Calculations on dissociation of adsorbed Si2Cl6 into 2 adsorbed SiCl3 on the Si-terminated NiSi2(111) surface with RPBE//rev-vdW-DF2 (remark: not checked against measurements) yield a reaction energy (each species adsorbed separately) of -0.98 eV.

With r2SCAN+rVV10, we obtain for the reaction MoO2Cl2 → MoOCl2* + O* at a full inhibitor layer of butanethiol (bound by BuSH → C4H9S* + ½ H2; 5.7 per nm²) on bare Ru(0001) (1.57 nm² cell) (remark: not checked against measurements; the inhibitors move aside, over an unknown barrier) a reaction energy (from the separated reactants to the adsorbed products) of -0.97 eV.

With RPBE//rev-vdW-DF2, we obtain for NHNH(ads) → 2 NH(ads) on Mo(111) (remark: not checked against measurements) a reaction energy (each species adsorbed separately) of -1.69 eV.

With r2SCAN+rVV10//rev-vdW-DF2, we obtain for CNH2(a) → CNH(a) + H(a) on the Al-terminated (110) face of Al3Ta (remark: not checked against measurements) a reaction energy (each species adsorbed separately) of 0.46 eV.

Calculations on the reaction Si-H* + Ru(cymene)(chd) → Si-Ru(chd)(cymene·H)* (Ru(cymene)(chd) = (1,3-cyclohexadiene)(p-cymene)ruthenium) on Si(100)-(2×1) with H-Si-Si-H surface dimers (one H per dimer atom) (1.18 nm² supercell) with rev-vdW-DF2//r2SCAN+rVV10 (remark: not checked against measurements; the product is barely a minimum) yield a reaction energy (from the separated reactants to the adsorbed products) of 0.34 eV.

Calculations on the reaction BH2OCH(CH2N(CH3)2)(CH3)* → dmap* + BH2* on Cu(111) (dmap: 1-dimethylamino-2-propoxide) with rev-vdW-DF2 (remark: not checked against measurements) yield a reaction energy (each species adsorbed separately) of 0.85 eV.

With rev-vdW-DF2, we obtain for CHCHC(ads) → CHC(ads) + CH(ads) on TaSi2(10-12) with Si termination (remark: not checked against measurements; the surface itself rearranges) a reaction energy (each species adsorbed separately) of 0.27 eV.

With RPBE//rev-vdW-DF2, we obtain for cleavage of bromine from surface-bound SiBr3, with SiBr2 and Br both staying adsorbed, on tetragonal WSi2(112) terminated by silicon (remark: not checked against measurements) a reaction energy (each species adsorbed separately) of -0.31 eV.

With optB88-vdW//rev-vdW-DF2, we obtain for CHNH* → HCN* + H* on Si-terminated TiSi(210) (b < c < a) (remark: not checked against measurements) a reaction energy (each species adsorbed separately) of 0.10 eV.

Calculations on the reaction Si2H6(g) → Si2H5* + H* (dissociative adsorption; Si2H5 goes to the Ge atom and H to the Si atom) at neighbouring atoms of two dimers in one row (bare Si and bare Ge) on clean silicon (001) surface with a 2×1 reconstruction (2.36 nm² surface cell) with r2SCAN+rVV10 (remark: not checked against measurements; a state with two lone dangling bonds may have a lower, spin-polarized form) yield a reaction energy (from the separated reactants to the product) of -2.09 eV.

Calculations on the reaction HfCp(NMe2)3 → Hf(C5H5)(NMe2)2* + NMe2* (HfCp(NMe2)3 = (cyclopentadienyl)tris(dimethylamido)hafnium) on bare TiN(100) slab (1.16 nm² supercell) with optB88-vdW//r2SCAN+rVV10 (remark: not checked against measurements) yield a reaction energy (from the separated reactants to the adsorbed products, with the surface annealed) of -2.12 eV.

Calculations on Al(C2H5)3Cl(ads) + Ti(CH3)Cl2(ads) → Al(C2H5)2Cl(ads) + Ti(C2H5)(CH3)Cl2(ads) on Al-terminated γ-TiAl(110) with RPBE//rev-vdW-DF2 (remark: this method puts whole depositions too far uphill; may include the slab's own magnetism) yield a reaction energy (each species adsorbed separately) of -0.31 eV.

Calculations on the reaction Co(CH3N(CH3)CH2CHN(CH3)CH3)* → Co* + CH3N(CH3)CH2CHN(CH3)CH3* on Al/Co-terminated CoAl(110) with optB88-vdW//rev-vdW-DF2 (remark: this method puts whole depositions too far uphill; the program warned about an electronic state) yield a reaction energy (each species adsorbed separately) of 0.23 eV.

With r2SCAN+rVV10, we obtain for the reaction HfCp2Me2 → Hf(C5H5)2Me* + Me* (HfCp2Me2 = bis(cyclopentadienyl)dimethylhafnium) at a full inhibitor layer of acetylacetone (enol) (bound by Hacac → C5H7O2* + ½ H2; 2.7 per nm²) on bare tungsten(110) (1.48 nm² supercell) (remark: not checked against measurements; a product has no bond to the surface, and might desorb; other bonds change too; the inhibitors move aside, over an unknown barrier) a reaction energy (from the separated reactants to the adsorbed products) of 0.20 eV.

Calculations on the reaction OctSH → C8H17S* + H* (by S-H scission, opening one of the surface's Si-O bonds; OctSH = 1-octanethiol) on amorphous SiO2 with a methylated surface, used as a model of SiOCH, having 2.8 Si-CH3 and 1.4 OH per square nanometer (2.90 nm² supercell) with HSE06-D3(BJ)//r2SCAN+rVV10 (remark: not checked against measurements; one patch of a glass that a learned potential made; the slab may have a lower form) yield a reaction energy (from the separated reactants to the adsorbed products) of -0.75 eV.

Calculations on the decomposition of adsorbed cyclo[C(CH2CH3)(SiH2)CHCHCHCH] to surface-bound ethylcyclopentadienyl and SiH2 on the silicon-terminated (011) face of IrSi (lattice constants b < a < c) with r2SCAN+rVV10//rev-vdW-DF2 (remark: not checked against measurements) yield a reaction energy (each species adsorbed separately) of 0.06 eV.